Computed values

Crystal; Case; Functional; Remark; Result
SiCl4* dissociation to SiCl3* + Cl* on the (111) face of Si-terminated CoSi2 carrying 3.6 CO per nm²; 1.12 nm² cell; rev-vdW-DF2; -; "Si–Cl distance in the transition state, breaking bond 2.38 angstrom; abs(ν_imag) at the TS, rigid slab 145 cm^-1; transition-state net Bader charge of the adsorbate -0.36 e; ZPVE correction to the forward barrier height -0.03 eV"
the reaction SiClF2* → SiF2* + Cl* on Si-terminated ZrSi2(021) (axes c < a < b); -; rev-vdW-DF2; -; "Si–Cl distance in the transition state, breaking bond 2.80 angstrom; abs(ν_imag) at the TS, rigid slab 36 cm^-1; transition-state net Bader charge of the adsorbate -0.72 e; ZPVE correction to the forward barrier height -0.03 eV"
SiCl4* dissociation to SiCl3* + Cl* on the (10-12) face of Si-terminated TaSi2 carrying 6.5 CH3O per nm²; 1.53 nm² cell; rev-vdW-DF2; "the barrier may be too high, as the path starts above the reactants' lowest state; the surface itself rearranges; the layer rearranges into a higher form than its reference, and a lower one may exist; the barrier may be too low, as DFT didn't follow the whole path"; "Si–Cl distance in the transition state, breaking bond 2.37 angstrom; abs(ν_imag) at the TS, rigid slab 152 cm^-1; transition-state net Bader charge of the adsorbate -0.57 e; ZPVE correction to the forward barrier height -0.05 eV"
the reaction SiCl4* → SiCl3* + Cl* on Ni-terminated δ-Ni2Si(100) (axes b < a < c) precovered with 15.3 Si per nm²; 1.05 nm² cell; rev-vdW-DF2; -; "Si–Cl distance in the transition state, breaking bond 2.22 angstrom; abs(ν_imag) at the TS, rigid slab 34 cm^-1; transition-state net Bader charge of the adsorbate -0.38 e; ZPVE correction to the forward barrier height -0.03 eV"
the reaction Si2Cl6* → SiCl2SiCl3* + Cl* on Si-terminated NbSi2(10-12) precovered with 5.2 Br per nm²; 1.53 nm² cell; rev-vdW-DF2; DFT didn't follow the whole path; "Si–Cl distance in the transition state, breaking bond 2.20 angstrom; abs(ν_imag) at the TS, rigid slab 6 cm^-1; transition-state net Bader charge of the adsorbate -0.46 e; ZPVE correction to the forward barrier height -0.03 eV"
surface reaction SiCl2_ad → SiCl_ad + Cl_ad on Si-terminated Mo3Si(110) in the presence of 11.8 coadsorbed O per nm²; 1.35 nm² cell; rev-vdW-DF2; "the layer has a lower arrangement that the search missed; the saddle has no imaginary mode on a rigid slab; the surface itself rearranges; the layer rearranges into a higher form than its reference, and a lower one may exist"; "Si–Cl distance in the transition state, breaking bond 2.71 angstrom; transition-state net Bader charge of the adsorbate -0.42 e; ZPVE correction to the forward barrier height -0.01 eV"
dissociation of adsorbed SiCl2N(CH3)2 into adsorbed SiClN(CH3)2 and Cl on Ni/Si-terminated NiSi(010) (b < a < c setting); -; rev-vdW-DF2; the barrier may be too low, as DFT didn't follow the whole path; "Si–Cl distance in the transition state, breaking bond 2.60 angstrom; abs(ν_imag) at the TS, rigid slab 12 cm^-1; transition-state net Bader charge of the adsorbate -0.67 e; ZPVE correction to the forward barrier height -0.02 eV"